Calculated properties

[r2SCAN+rVV10] cubic In3NbS4 in I-43m, No. 217: ΔHf = -0.7 eV atom⁻¹